First-principles data

PBEsol ΔSCF on r²SCAN+rVV10 geometries gives an N atom (bonded to 2 H and N, and to Hf of the surface) of intact adsorbed N2H4 on bare monoclinic HfO2(-111) (coverage 0.76 per nm²) (remark: its lab check passed, but had no case like this) a core-level N 1s binding energy (from the vacuum level of the adsorbate-free surface, calibrated to one measured line) of 407.04 eV.

PBEsol ΔSCF on r²SCAN+rVV10 geometries gives an N atom (bonded to 3 H, and to Zn of the surface; donating an H bond to O) of intact adsorbed NH3 on pristine am-InGaZnO4 surface (coverage 0.86 × 10¹⁴ cm⁻²) (remark: not checked against measurements; one small patch, and a learned potential made the glass) a core-level N 1s binding-energy shift (relative to N bonded to 3 H in gaseous NH3) of 1.00 eV.

B2GP-PLYP-D3(BJ)//ωB97X-D3(BJ) predicts that F⁻ formation from gaseous SiH2FCl by electron-induced ion-pair dissociation, leaving SiH2Cl⁺ (remark: not checked against measurements) has a thermochemical threshold energy at 0 K of 11.01 eV.

harmonic transition-state theory on RPBE//rev-vdW-DF2 gives the reaction CH3C(CH2)O* → CH3CO* + CH2* on Mo(110) a log10 of the forward rate constant in s⁻¹ (200 °C) of 7.1, a log10 of the forward rate constant in s⁻¹ (300 °C) of 8.2, a log10 of the forward rate constant in s⁻¹ (400 °C) of 8.9 and a log10 of the backward rate constant in s⁻¹ (300 °C, per site at unit coverages) of 4.4.

r2SCAN gives the C-S pair (interstitial C and S on Cu's site) in Cu (Fm-3m) (108-site supercell) a C-S distance (in the most stable configuration found) of 3.43 Å.

HSE06 on r²SCAN+rVV10 geometries predicts that Mg-doped polar orthorhombic ZrO2 (Pca2₁) with Mg on 3.12% of cation sites and charge-compensating vacancies on 1.56% of O sites (uniform cation-plane-crossing switching path through Pbcm (oxygen crosses), (111) film, ε_biax = +1%, one quasirandom Zr31MgO63 cell) has a calculated band gap (at the transition state) of 4.91 eV.

r²SCAN + SOC predicts that SrTl2 (P63/mmc, #194) (r2SCAN-relaxed structure) has a ballistic conductance per area (across the (0001) plane) of 0.119 ×10¹⁵ S/m², a ballistic conductance per area (across the (10-10) plane) of 0.132 ×10¹⁵ S/m², a ballistic conductance per area (across the (11-20) plane) of 0.133 ×10¹⁵ S/m² and a ballistic conductance per area (across the (10-11) plane) of 0.133 ×10¹⁵ S/m².

LAK on r²SCAN geometries gives an O atom (bonded to 3 Ga; 2.96 Å from the defect) at interstitial H (charge -1; as a hydroxyl; nearest metals Ga at 2.4 Å, In at 2.5 Å, Ga at 3.0 Å, In at 3.3 Å and Ga at 3.3 Å) in a-In–Ga–Zn–O with cation ratio In:Ga:Zn = 1:2:1 (remark: such values missed their lab check; a learned potential made the glass; metals trap two of the electrons, and in HSE06 such forms are almost never as stable as charge +1; includes a lasting rearrangement of the glass) a quadrupole coupling C_Q of ¹⁷O of 5.31 MHz.

r²SCAN+rVV10//rev-vdW-DF2 gives the reaction PtI2* → PtI* + I* on Si-terminated PtSi(011) (axes b < a < c) (remark: this method puts whole depositions too far uphill) a reaction energy (each species adsorbed separately) of -0.09 eV.

r²SCAN + T-matrix and Boltzmann transport predicts that oxygen at an interstitial site (O_i) in 4H-CSi (4H structure, charge state -2, electron-phonon scattering not included, defect density 1e20 cm^-3) (remark: this method missed its lab check on dopants that give free carriers; the defect's scattering is probably a little low) has a mean phonon-defect scattering rate (2 THz) of 0.21 ns⁻¹, a mean phonon-defect scattering rate (3 THz) of 1.1 ns⁻¹, a mean phonon-defect scattering rate (4 THz) of 3.3 ns⁻¹, a mean phonon-defect scattering rate (6 THz) of 18 ns⁻¹, a mean phonon-defect scattering rate (8 THz) of 80 ns⁻¹ and a mean phonon-defect scattering rate (12 THz) of 66 ns⁻¹.

RPBE//rev-vdW-DF2 gives the reaction cyclo[CCCCHCH]* → CCHCHCC* on Sc/Si-terminated ScSi(010) (axes c < a < b) (remark: not checked against measurements) a reaction energy (each species adsorbed separately) of 0.90 eV.

scalar-relativistic r²SCAN gives a neutral Si atom interacting with a neutral In atom in vacuum (classical trajectories on the repulsive branch of the lowest potential curve found, Si impinging on stationary In, laboratory impact energy) (remark: not checked against measurements) a nuclear stopping cross section (at 124 eV) of 150 eV Å², a nuclear stopping cross section (at 373 eV) of 276 eV Å², a nuclear stopping cross section (at 1245 eV) of 474 eV Å² and a nuclear stopping cross section (at 3734 eV) of 679 eV Å².